Q: What does GGA-PBEsol give for the polar Pca2₁ phase of Hf0.5Zr0.5O2 with 6.25 cat.% Ca and 12.5 cat.% Ta (fully relaxed, one Hf13Zr13Ta4Ca2O64 special quasirandom structure (SQS), single-domain, x_1 along the long axis and x_3 along P, with P referenced to fluorite) (remark: not checked against measurements)?
A: The elastic constant C11 is 351 GPa, the elastic constant C22 is 366 GPa, the elastic constant C33 is 352 GPa, the elastic constant C23 is 124 GPa, the elastic constant C13 is 108 GPa and the elastic constant C12 is 139 GPa.

Task: estimate the r2SCAN on HSE06 geometries result for Ir(Al) in 2H-AlN (charge +1, spin 1/2, about C1 symmetry, nucleus: Ir with 4 N at 1.97 to 2.06 Å, part of the defect and with the most spin).
Answer: net spin on the atom (in its Voronoi cell) 0.547 electrons

Task: estimate the r²SCAN result for Ti diffusion along the Σ19 (331)[1-10] symmetric tilt grain boundary in fcc Al (remark: this method missed its lab check).
Answer: energy of the substitutional Ti above the most stable state of Ti there 0.00 eV, energy of the pair of substitutional Ti and a vacancy on Al sites above the most stable state of Ti there 0.51 eV and energy of the Ti interstitial or interstitialcy above the most stable state of Ti there 0.43 eV

Q: What does binary-encounter-Bethe (BEB) theory on G0W0 levels//ωB97X-D3(BJ) give for gaseous SeF4 (name: selenium tetrafluoride) (remark: not checked against measurements)?
A: The electron-impact ionization rate coefficient (Maxwellian electrons, kT = 2 eV) is 2.2e-17 m³/s, the electron-impact ionization rate coefficient (Maxwellian electrons, kT = 3 eV) is 3.6e-16 m³/s, the electron-impact ionization rate coefficient (Maxwellian electrons, kT = 5 eV) is 4.1e-15 m³/s and the electron-impact ionization rate coefficient (Maxwellian electrons, kT = 10 eV) is 3.2e-14 m³/s.

Task: estimate the HSE result for the (H(i)–V(P)) defect complex in zinc blende InP (space group F-43m) (charge +1, spin 1/2, about Cs symmetry, nucleus: P with 4 In at 2.54 to 2.56 Å, 2.56 Å from the atom with the most spin, mean of 2 alike) (remark: this charge is never the stable one; the isotropic part lacks core polarization).
Answer: principal ³¹P hyperfine value (smallest in size) 102 MHz, principal ³¹P hyperfine value (middle in size) 105 MHz and principal ³¹P hyperfine value (largest in size) 171 MHz

Q: What does r2SCAN+rVV10 give for wurtzite-structure AlN containing 12.5 at.% zinc and 4.17 at.% tungsten relative to total cations (zero stress, one Al40Zn6W2N48 SQS supercell, coherent switching path through the planar layered-hexagonal structure) (remark: not checked against measurements)?
A: The switching barrier is 189.5 meV per formula unit, the energy of the reversed state relative to the start, with the dopants left in place is 3.7 meV per formula unit and the spontaneous polarization (half the charge switched along c) is 131.3 μC/cm².

Task: estimate the optB88-vdW//rev-vdW-DF2 result for the isomerization of adsorbed cyclo[CH(CH3)CH2N(CH3)2SiHO] to adsorbed SiHOCH(CH2N(CH3)2)(CH3) on the (111) facet of Ni (remark: not checked against measurements).
Answer: reaction energy (each species adsorbed separately) 0.22 eV

Q: What does r2SCAN+rVV10//rev-vdW-DF2 give for the reaction Si3H8* → SiH3SiH2* + SiH3* on Si-terminated NiSi2(111) precovered with 15.6 Ni per nm² (1.15 nm² cell) (remark: not checked against measurements; an adsorbate has partly split; it may split as it lands)?
A: The reaction energy (each species adsorbed separately) is -1.32 eV.

Q: What does r²SCAN give for an O atom (bonded to 2 In and 2 Ga; 3.93 Å from the defect) at interstitial H (charge +1; as a hydroxyl; nearest metals Ga at 2.5 Å, Ga at 2.6 Å, Ga at 2.8 Å, Ga at 2.9 Å and In at 3.1 Å) in amorphous In-Ga oxide (In:Ga = 1:2) (remark: such values missed their lab check; a learned potential made the glass; includes a lasting rearrangement of the glass)?
A: The quadrupole coupling C_Q of ¹⁷O is -1.98 MHz and the field-gradient asymmetry η is 0.39.

Task: estimate the HSE06 ΔSCF on r2SCAN+rVV10 geometries result for a surface Zn atom (bonded to 3 O, and to C of the adsorbate; 1.0 Å below the adsorbate-free surface's top heavy atom) beside reacted AlEt3 (split into C4H10Al (on O) and C2H5 (on Zn)) on hydroxylated (0001) surface of wurtzite ZnO with 5.6 bridging OH groups per nm² (0.92 nm⁻² coverage) (remark: its lab check passed, but had no case like this; the slab has an unscreened polarization field; the slab's own field lowers the top's lines by roughly 0.2 eV against the substrate's; other products may be lower).
Answer: core-level Zn 2p3/2 binding-energy shift (relative to the substrate's own line) -0.36 eV

Task: estimate the GGA-PBEsol result for Cu substituting for Al at the Σ7 (321)[-111] symmetric tilt grain boundary in CsCl-type RuAl (1.0 solute atoms per nm²) (remark: not checked against measurements).
Answer: segregation energy from the same sort of site in bulk RuAl (negative if bound) (most stable site) -0.41 eV

Task: estimate the HSE06-D3(BJ) on r2SCAN+rVV10 geometries result for a bilayer of WSiGeN4 (N-Ge-N-W-N-Si-N from the bottom) on WSiGeN4 (N-Si-N-W-N-Ge-N from the bottom) midway between AbBcBbA BaAcAaB and AbBcBbA CbBaBbC stacking (sites lettered from the bottom, anions in capitals) (remark: not checked against measurements; sensitive to the layer spacing, which this method didn't relax).
Answer: energy relative to AbBcBbA BaAcAaB stacking 46.09 meV per unit cell

Q: What does HSE06 on r2SCAN geometries give for an O atom (bonded to 2 In and 1 Ga; 2.66 Å from the defect) at interstitial H (charge -1; as H on metal; nearest metals In at 1.9 Å, In at 1.9 Å, Ga at 2.6 Å, In at 3.2 Å and Ga at 3.3 Å) in amorphous In-Ga oxide (In:Ga = 2:1) (remark: such values missed their lab check; a learned potential made the glass; usually not the lowest form at this charge; includes a lasting rearrangement of the glass)?
A: The quadrupole coupling C_Q of ¹⁷O is 5.78 MHz.

Task: estimate the r2SCAN+rVV10//rev-vdW-DF2 result for the reaction Hf(NH3)CpCl2* → Hf(HCl)(NH2)CpCl* on Hf/N-terminated HfN(100) (remark: this method puts whole depositions too far uphill).
Answer: reaction energy (each species adsorbed separately) 1.10 eV

Q: What does HSE give for Al on Ga's site next to Ca on Ga's site in wurtzite GaN (space group P63mc) (charge 0, spin 1/2, about C1 symmetry, nucleus: Ca with 4 N at 2.20 to 2.26 Å, part of the defect, 2.26 Å from the atom with the most spin) (remark: the isotropic part lacks core polarization)?
A: The isotropic ⁴³Ca hyperfine coupling a is -12.0 MHz and the axial ⁴³Ca hyperfine coupling b (A∥ = a + 2b) is -6.99 MHz.

Task: estimate the PBEsol on r2SCAN geometries result for an extra K atom in amorphous Ru37Ta37N26 (relaxed from the largest voids, mean over sites) (remark: not checked against measurements; a learned potential made the glass).
Answer: solution energy (against bulk K) 2.64 eV

Q: What does r2SCAN+rVV10 give for a ferroelectric Pca2_1 Hf0.5Zr0.5O2(001) film sandwiched between W(110) electrodes under short-circuit conditions (8 cation planes thick, ordered alloy, bcc W strained to fit the film, abrupt single-domain model, polarization counted from cubic fluorite, with Mo in place of the metal of the electrode's first plane at its top interface, polarized away from the top interface, planes counted from the interface that the polarization points away from) (remark: not checked against measurements)?
A: The out-of-plane polar cation-anion offset in cation plane 2 is 0.29 Å, the out-of-plane polar cation-anion offset in cation plane 3 is 0.30 Å, the out-of-plane polar cation-anion offset in cation plane 4 is 0.31 Å, the out-of-plane polar cation-anion offset in cation plane 5 is 0.31 Å, the out-of-plane polar cation-anion offset in cation plane 6 is 0.31 Å and the out-of-plane polar cation-anion offset in cation plane 7 is 0.31 Å.

Task: estimate the DD-RSH-CAM result for Ce on Li's site in ferroelectric LiTaO3 (space group R3c).
Answer: distance from the Ce atom to its nearest neighbour, O (charge +3) 2.13 Å, displacement of the Ce atom from the lattice site (charge +3) 0.43 Å, distance from the Ce atom to its nearest neighbour, O (charge +2) 2.24 Å, displacement of the Ce atom from the lattice site (charge +2) 0.49 Å, distance from the Ce atom to its nearest neighbour, O (charge +1) 2.24 Å and displacement of the Ce atom from the lattice site (charge +1) 0.54 Å

Task: estimate the r²SCAN result for an O atom (bonded to 4 Zn; 3.38 Å from the defect) at interstitial H (charge -1; as H on metal; nearest metals Zn at 1.6 Å, Zn at 1.7 Å, Zn at 2.3 Å, Zn at 2.5 Å and Ga at 2.9 Å) in amorphous Ga-Zn-O with Ga:Zn = 1:2 (remark: such values missed their lab check; a learned potential made the glass; usually not the lowest form at this charge).
Answer: quadrupole coupling C_Q of ¹⁷O 3.86 MHz and field-gradient asymmetry η 0.33

Task: estimate the optB88-vdW on rev-vdW-DF2 geometries result for an ordered monolayer of the alkyne C20H38 (R-C≡CH → RCC* + ½ H2, R = octadecyl) on pristine (111) facet of Ir (molecular coverage 5.24 nm⁻², 1 per periodic cell) (remark: this kind of calculation missed its lab check; such changes were mostly too negative; noisy by about 0.05 eV).
Answer: change in work function on coating -2.57 eV

Task: estimate the PBEsol on rescaled r2SCAN geometries result for N bound to the Ni vacancy in Ni2Al3 (space group P-3m1) (N coordinated by 4 Al, vacancy formation energy included, N referenced to N2 gas and removed Ni to elemental Ni) (remark: not checked against measurements).
Answer: solution energy (without zero-point energy) 1.49 eV and solution energy (with zero-point energy from r2SCAN) 1.50 eV

Task: estimate the HSE result for W substitutional at the Te site of freestanding single-layer 2H-MoTe2 (remark: a lower bound, as the guest's own compounds aren't counted; not checked against measurements).
Answer: formation energy when neutral (Mo-rich, with W from bcc W) 4.30 eV and formation energy when neutral (Te-rich, with W from bcc W) 4.80 eV

Task: estimate the optB86b-vdW on r2SCAN geometries result for Os migration by the vacancy mechanism in ZrSi2 (space group Cmcm) (on Zr's site, paired with a vacancy of Zr, axes c < a < b) (remark: the same calculation in r2SCAN missed its lab check; an upper bound).
Answer: activation energy of diffusion at a fixed vacancy concentration 3.41 eV

Q: What does PBEsol on r2SCAN geometries give for Ta migration by the vacancy mechanism in Ru2Al3 (space group I4/mmm) (starting from Ta on Ru's site and a vacancy of Ru, whose lowest pair has Ta moved to Al's site) (remark: the same calculation in r2SCAN missed its lab check; an upper bound)?
A: The activation energy of diffusion at a fixed vacancy concentration is 3.12 eV.